r²SCAN gives boundary diffusion of Al along the Σ5 (001) TGB in face-centered cubic Rh (remark: this method missed its lab check) a ΔE_seg (reference: most stable solute site in bulk Rh, negative = segregation favored) of -0.13 eV.